DFT results

We ran r²SCAN+rVV10 on NiAg2Cu2Ir2 [P1] (P1 order with 46% unlike pairs) (remark: doubtful: it includes the strain energy of another functional's geometry) and found that its energy difference ΔE with respect to the Cm arrangement having 82% dissimilar-atom pairs is -107.1 meV per atom.
When YSO [P1] is calculated with r2SCAN (remark: doubtful: it includes the strain energy of another functional's geometry), the energy difference ΔE with respect to the Cm arrangement having 82% dissimilar-atom pairs is -142.9 meV per atom.